Task: estimate the r²SCAN+U result for Na3CrO4 [P21].
Answer: mean atomic volume 14.6 A^3/atom

Q: What does r²SCAN+rVV10 give for CsNa2CrS4 [I-42m]?
A: The net spin moment is 0.00 μ_B/atom.

Q: What does r2SCAN meta-GGA give for Hf2IrGe2 [C2/m]?
A: The real part of the dielectric function at 633 nm is 7.7 and the imaginary part of the dielectric constant at a wavelength of 633 nm is 20.

Q: What does r²SCAN+rVV10 give for K2NaGaAs2 [Ibam]?
A: The number of electrons in occupied 3p states per K atom is 6.0, the VBM-referenced center of mass of the occupied K 3p partial DOS is -14.56 eV, the number of electrons in occupied 4s states per Ga atom is 1.1, the VBM-referenced center of mass of the occupied Ga 4s partial DOS is -6.24 eV, the number of electrons in occupied 4p states per Ga atom is 1.9 and the number of electrons in occupied 4s states per As atom is 1.6.

Q: What does r²SCAN+U give for LuCo(CO3)2 [R-3]?
A: The effective mass of electrons in the (001) plane is 0.94 m0 and the effective mass of electrons along the crystallographic c axis is 1.2 m0.

Task: estimate the r2SCAN meta-GGA result for Y4Rh2Zn5 [P2/m].
Answer: plasma energy ħω_p 4.00 eV, root-mean-square Fermi velocity 4.39 ×10⁵ m/s, product of electrical resistivity ρ and carrier mean free path λ 14.7 ×10⁻¹⁶ Ω m², lowest plasma frequency ωp 3.81 eV, Drude plasma energy (maximum over directions) 4.21 eV and ρλ product along the best axis 13.8 ×10⁻¹⁶ Ω m²

Task: estimate the r2SCAN meta-GGA result for BiAlRuO6 [P42nm].
Answer: magnitude of the Al quadrupole coupling constant 4.10 MHz, Al NQR frequency ν_NQR (highest line) 1.22 MHz, EFG Vzz (Ru) 13.4 ×10²¹ V/m², electric field gradient asymmetry η at the ruthenium nucleus 0.01, magnitude of the Ru quadrupole coupling constant 150 MHz and Ru NQR frequency ν_NQR (highest line) 44.9 MHz

Q: What does r2SCAN meta-GGA give for ScCo4B [P6/mmm]?
A: The formation energy is -0.22 eV/atom.

Q: What does r²SCAN+rVV10 give for telluronevskite (Bi3TeSe2)?
A: The band center ε_5p − EF of occupied Te states is -2.91 eV, the number of electrons in occupied 4p states per Se atom is 4.5 and the band center ε_4p − EF of occupied Se states is -3.26 eV.

Q: What does r2SCAN meta-GGA give for CaNiAsH2 [P63/mmc]?
A: The formation energy is -0.62 eV/atom.

Q: What does r²SCAN+rVV10 give for C12H7Cl4NO2S [P-1]?
A: The hull distance is 282 meV/atom, the cohesive energy per atom is 4.90 eV/atom and the volumetric mass density is 1.76 g/cc.

Task: estimate the HSE06 hybrid DFT result for Cs3KCl4 [Cmmm].
Answer: computed band gap 6.13 eV

Task: estimate the r²SCAN+rVV10 result for C12H12CuN10O2 [P2_1/c].
Answer: formation energy -0.07 eV/atom

Task: estimate the r²SCAN+rVV10 result for SrBi2O4 [R-3m].
Answer: ⟨q_Bader⟩(Sr) 1.65 e, ⟨q_Bader⟩(Bi) 1.75 e and ⟨q_Bader⟩(O) -1.28 e

Q: What does HSE06 hybrid DFT give for C24H30Cl2N2O6 [P-1]?
A: The computed band gap is 4.71 eV.

Task: estimate the r²SCAN+rVV10 result for NaGeVS3 [P2_1/m].
Answer: net spin moment 0.33 μ_B/atom

Q: What does r2SCAN meta-GGA give for TiMoP [P-62m]?
A: The CIELAB lightness is 81, the a* value is 1, the b* is 3 and the chroma C* is 3.

Task: estimate the r²SCAN+rVV10 result for C12H7N2O7Pr [Cc] (remark: 4f levels left out).
Answer: hull distance 186 meV/atom and volumetric mass density 2.47 g/cc

Q: What does r2SCAN meta-GGA give for PrSeF [P4/nmm] (remark: 4f levels left out)?
A: The computed band gap is 1.39 eV.

Task: estimate the r2SCAN meta-GGA result for CaSO4 [P6_222].
Answer: magnitude of the S quadrupole coupling constant 0.432 MHz, S NQR frequency ν_NQR (highest line) 0.237 MHz, EFG Vzz (O) 13.2 ×10²¹ V/m², electric field gradient asymmetry η at the oxygen nucleus 0.11, magnitude of the O quadrupole coupling constant 8.16 MHz and O NQR frequency ν_NQR (highest line) 2.44 MHz

Q: What does r²SCAN+U give for CuHg(SeO3)2 [P2_1/c]?
A: The magnitude of ms(Cu) with SOC is 0.71 μ_B.

Q: What does HSE06 hybrid DFT give for Na4PbO4 [P-1]?
A: The computed direct gap Eg^dir is 2.82 eV, the computed electronic band gap Eg with SOC included is 2.82 eV and the computed Eg^dir (with SOC) is 2.82 eV.

Task: estimate the r2SCAN meta-GGA result for wurtzite BeTe [P63mc].
Answer: mh (∥ ab) 0.52 m0 and c-axis hole mass mh,c 0.85 m0

Q: What does r2SCAN meta-GGA give for IrAgGa4 [Cmmm]?
A: The reflectivity at 450 nm is 48 %, the reflectivity at 550 nm is 50 %, the reflectivity at 633 nm is 57 % and the reflectivity at 650 nm is 57 %.

Task: estimate the r2SCAN meta-GGA result for Sc3Ir2Au [P4/mmm].
Answer: formation energy -1.03 eV/atom

Q: What does r2SCAN meta-GGA give for TbNiSn [Pnma]?
A: The number of electrons in occupied 5d states per Tb atom is 2.2, the band center ε_5d − EF of occupied Tb states is -2.32 eV, the number of electrons in occupied 3d states per Ni atom is 8.9, the band center ε_3d − EF of occupied Ni states is -1.67 eV, the number of electrons in occupied 5s states per Sn atom is 1.3 and the band center ε_5s − EF of occupied Sn states is -7.83 eV.

Q: What does r²SCAN+U give for Zr11VO24 [Pmm2]?
A: The V magnetic moment is 0.78 μ_B.

Q: What does r2SCAN meta-GGA give for CaNiIrP2 [I-4m2]?
A: The number of electrons in occupied 3d states per Ni atom is 8.9, the band center ε_3d − EF of occupied Ni states is -2.37 eV, the number of electrons in occupied 5d states per Ir atom is 8.2, the band center ε_5d − EF of occupied Ir states is -3.88 eV, the number of electrons in occupied 3p states per P atom is 3.8 and the band center ε_3p − EF of occupied P states is -5.42 eV.

Task: estimate the r2SCAN meta-GGA result for DyCuCd [P-62m].
Answer: plasma energy ħω_p 4.28 eV, root-mean-square Fermi velocity 5.11 ×10⁵ m/s, product of electrical resistivity ρ and carrier mean free path λ 14.8 ×10⁻¹⁶ Ω m², lowest plasma frequency ωp 3.69 eV, Drude plasma energy (maximum over directions) 5.26 eV and ρλ product along the best axis 8.98 ×10⁻¹⁶ Ω m²

Q: What does r²SCAN+rVV10 give for BiSbSe3 [Pnma]?
A: The VB1–VB2 splitting is 0.00 eV.

Q: What does r²SCAN+rVV10 give for HgBiAs [Cmcm]?
A: The imaginary part of the interband dielectric function at 0.5 eV is 81, the imaginary part of the interband dielectric function at 0.75 eV is 122, the imaginary part of the interband dielectric function at 1 eV is 101, the imaginary part of the interband dielectric function at 1.25 eV is 51, the imaginary part of the interband dielectric function at 1.5 eV is 55 and the imaginary part of the interband dielectric function at 2 eV is 23.

Task: estimate the r2SCAN meta-GGA result for BaZnTi2O6 [C2/c].
Answer: formation energy -2.97 eV/atom